[rev-vdW-DF2] pristine (110) surface of rutile TiO2, ordered monolayer of the phosphonic acid C11H25O4P (R-PO(OH)2 → RPO3H* + H*, R = 11-hydroxyundecyl, H* on a surface anion), 2.61 molecules per nm², 1 per cell (remark: sensitive to the slab's thickness): number of gauche torsions along the tails, Ng = 0 per cell, average number of bonds formed with the substrate = 2 per molecule, average length of the bonds between the molecule's oxygen and surface titanium = 2.04 Å
[r2SCAN+rVV10] freestanding HfO2 membrane with (100) faces and 6 cation layers, derived from the centrosymmetric Pbcn polymorph, indexed on a 4.9 × 5.7 × 5.2 Å cell, at -3% biaxial strain, bare (remark: not checked against measurements; it may have no barrier to the lower form; only metastable): surface energy γ (mean of both faces, relative to the equally strained crystal) = 2.50 J/m^2, E_rel (ref. bulk m-phase, P21/c, at zero strain) = 880.9 meV per cation, energy relative to the most stable structure found for this film = 185 meV per cation, magnitude of the vacuum-level step across the film = 0.24 eV
[r2SCAN ΔSCF on r2SCAN+rVV10 geometries] α-cristobalite SiO2(101) surface with 4.9 single silanol groups per nm², C atom (in C4H10AlO3; bonded to 2 H, O and C) of the adsorbed product of the step O-AlEt2* + O3 → O-AlEt(CH2CH2-OOOH)* (earlier: AlEt3 monomer binds at O-H and loses Et as C2H6), coverage 0.61 per nm² (remark: its lab check passed, but had no case like this; the product may have lower forms): binding energy Eb of the carbon 1s level with respect to the vacuum level of the surface without adsorbates (calibrated to one measured line) = 291.58 eV
[optB88-vdW//rev-vdW-DF2] CH3NCH adsorbate on the Al/Ru-terminated RuAl(110) facet (remark: the same calculation in rev-vdW-DF2 missed its lab check): E_form (ref. CH4(g), NH3(g), H2(g)) = 1.29 eV
[r2SCAN+rVV10] polar orthorhombic (space group No. 29) Hf0.5Zr0.5O2 co-substituted with Gd (6.25% of cation sites) and Si (3.12% of cation sites) plus compensating O-site vacancies (1.56% of O sites), stress-free, one quasi-random Zr15Hf14Gd2SiO63 cell (remark: not checked against measurements): ⟨ε∞⟩ = 4.79
[HSE06 on r2SCAN geometries] amorphous In-Ga-Zn oxide (In:Ga:Zn = 1:4:1), O atom (bonded to 1 In and 2 Ga; 3.91 Å from the defect) at interstitial H (charge -1; as H on metal; nearest metals Ga at 1.7 Å, Ga at 1.8 Å, Ga at 2.7 Å, Ga at 2.9 Å and Zn at 3.2 Å) (remark: such values missed their lab check; a learned potential made the glass; usually not the lowest form at this charge): ¹⁷O quadrupole coupling constant (C_Q) = 4.77 MHz
[rev-vdW-DF2//r2SCAN+rVV10] GaN(0001):F (3 F per 4 top Ga), reaction Ga(hfac)* + F* + Hhfac(g) → Ga(hfac)2* + HF(g) at a top Ga atom (originally bonded to 3 N and 3 F), 1.40 nm² cell (remark: not checked against measurements; a state may be metastable; crowded by its periodic images; the polar slab has an unscreened field): ligand uptake energy (negative = exothermic) = 2.45 eV
[rev-vdW-DF2] Mo(110) with no preadsorbed species, band of the C-O stretch of O bonded to C and two Mo (the highest in wavenumber of 3 such; one mode per cell) at the reacting site after the step Ru(dmbd)(CO)3 → Ru(dmbd)(CO)2* + CO* (dmbd = 2,3-dimethylbutadiene), 1.1 nm² cell (remark: not checked against measurements; the product may have lower forms): infrared band strength per cell for out-of-plane polarisation = 12 km/mol
[HSE06] corundum (Al2O3), Mg–Si complex (Mg_Al–Si_Al), charge +1, spin 1/2, about C1 symmetry, nucleus: O with 3 Al at 1.85 to 1.92 Å and 1 Mg at 2.09 Å, 2.68 Å from the atom with the most spin: ¹⁷O A-tensor eigenvalue of smallest magnitude = 1.87 MHz, ¹⁷O A-tensor eigenvalue of intermediate magnitude = 1.92 MHz, ¹⁷O principal hyperfine coupling constant (largest in magnitude) = -11.8 MHz, core contribution to the ¹⁷O Fermi contact term = 3.50 MHz
[PBEsol on r2SCAN+rVV10 geometries] CaTiO3 in the perovskite structure with 1 Sr and 1 Hf substituting for Ca and Ti, respectively, per 8 f.u., one quasi-random cell, stress-free, space group P1, pseudocubic axes a ≤ b ≤ c (remark: not checked against measurements): mean Z*aa(O) = -3.06 e, mean oxygen dynamical effective charge along the b axis = -3.00 e, average Born effective charge of O along the c axis = -3.02 e
[rev-vdW-DF2] HCOOH* → HCO* + OH* step on acac-precovered Ir(111) (1.9 acac nm⁻²), 1.61 nm² cell, acac: acetylacetonate (remark: this method missed its lab check on clean surfaces' barriers; the clean surface's cell may differ in width): transition-state destabilization relative to the clean surface, both energies referenced to the gas (positive = less stable) = -0.10 eV
[r2SCAN] amorphous Ga-Zn-O with Ga:Zn = 2:1, O atom (bonded to 2 Ga and 2 Zn; 3.68 Å from the defect) at an O vacancy with one H 2.5 Å away (charge -1; as H on metal; the missing O was bonded to 2 Ga and 2 Zn; the metals nearest to the vacant site are Zn at 1.6 Å, Ga at 2.1 Å, Ga at 2.2 Å, Zn at 2.4 Å and Ga at 3.6 Å) (remark: not checked against measurements; a learned potential made the glass; metals trap two of the electrons; without the cell's charged background, about 0.2 eV higher per unit of positive charge; with the core hole its sign may differ): O 1s binding energy shift in the initial-state approximation, relative to the O mean in the pristine film = -0.02 eV, O 1s binding energy shift without final-state effects, relative to the same atom in the absence of the defect = -0.08 eV
[LDA on r2SCAN+rVV10 geometries] freestanding (110)-oriented tetragonal Hf0.5Zr0.5O2 (P42/nmc) thin film with a thickness of 6 cation layers, indexed on a 3.6 × 3.6 × 5.2 Å cell, Hf and Zr in alternate planes, with 2 × (O replaced by NH) on each face per 26 Å² cell (remark: not checked against measurements; the bare film is only metastable; it may have no barrier to the lower form; only metastable): reaction energy ΔE per replacement of O with NH on the pristine film, consuming NH3 and releasing H2O (negative if favourable) = 0.744 eV
[PBEsol on r2SCAN+rVV10 geometries] ferroelectric Pca2_1 Hf0.5Zr0.5O2(111) film sandwiched between Ru(0001) electrodes under short-circuit conditions, 6 cation planes thick, ordered alloy, hcp Ru strained to fit the film, abrupt single-domain model, polarization counted from cubic fluorite, with Ge in place of all the outermost cations at its top interface, polarized toward the top interface (remark: not checked against measurements; the film became distorted at an interface): E⊥ in the film (normal to the film plane, negative if opposing P) = 3.0 MV/cm
[rev-vdW-DF2] Ru(CH2CHCHCH2)(PhEt) adsorbed on Ru(10-15) precovered with 11.8 H per nm², 1.69 nm² cell, PhEt: ethylbenzene (remark: an adsorbate's ring lies on the surface, and has nearly left its metal): net charge of the adsorbed species by Bader analysis = -0.33 e, work-function difference between the surface with and without the adsorbate = -1.16 eV, ω_max of the adsorbate (harmonic) = 3075 cm^-1
[HISS + one-dimensional multiphonon theory with HSE06 coupling] ZrSiO4 (space group I41/amd), F on O's site, net spin 1 μB at charge 0 and 0 μB at charge -1, in a metastable form at charge 0 (remark: one charge is never the lowest (negative U); near or past the s-wave limit, so it only shows fast capture; such values missed their lab check badly, and real capture can be far faster): direct MPE electron capture cross section at 300 K (initial charge 0) = 2.1e-14 cm²